Simulation summary

Within r2SCAN, CaV2As2 (I4/mmm) is found to have an enthalpy of formation of -0.79 eV/atom. Within r2SCAN, IrTe2 (P-3m1) (no spin) is found to have an enthalpy of formation of -0.31 eV/atom.